Computed values

Compound & System & Theory & Remark & Ru 3d5/2 binding energy (referenced to the Fermi level, calibrated to one measured line) [eV] & ΔBE(Ru 3d5/2) vs. the substrate peak [eV] \\
\hline
bare Ru(0001) & surface Ru atom (bonded to H and 9 Ru; level with the adsorbate-free surface's top heavy atom) beside the adsorbed product of the step SiMe3(NMe2) → SiMe3* + NMe2*, coverage 0.99 per nm² & PBEsol ΔSCF on r2SCAN+rVV10 geometries & its lab check passed, but had no case like this; the product may have lower forms & 279.69 & -0.30 \\